Computed values

| Compound | Space group | System | Theory | Remark | Initial-state C 1s binding-energy shift from the perfect crystal (one atom 2.4 Å from the defect's centre, the lower in value of 2 sorts there) [eV] | Initial-state C 1s binding-energy shift from the perfect crystal (mean over 2 atoms 2.4 Å from the defect's centre, the higher in value of 2 sorts there) [eV] | Initial-state C 1s binding-energy shift from the perfect crystal (mean over 3 atoms 3.3 Å from the defect's centre) [eV] | Initial-state C 1s binding-energy shift from the perfect crystal (one atom 4.0 Å from the defect's centre) [eV] | Initial-state C 1s binding-energy shift from the perfect crystal (one atom 4.1 Å from the defect's centre, the lower in value of 2 sorts there) [eV] | Initial-state C 1s binding-energy shift from the perfect crystal (one atom 4.1 Å from the defect's centre, the higher in value of 2 sorts there) [eV] |
|---|---|---|---|---|---|---|---|---|---|---|
| 4H-SiC | P63mc | Al on Si's site next to Cl on C's site, 4H polytype, charge 0, on the Si site with 4 C at 1.89 to 1.90 Å and the C site with 4 Si at 1.88 to 1.90 Å | r²SCAN | such values missed their lab check | -0.51 | -0.40 | 0.44 | 0.45 | 0.01 | 0.41 |